Simulation summary

[r2SCAN+rVV10, from the optical spectrum] LiMgIrSn (F-43m): plasma energy of the free electrons = 6.71 eV